r2SCAN predicts that tetragonal SrRu2Ge2 (space group I4/mmm) has a volume of 19 Å^3/atom.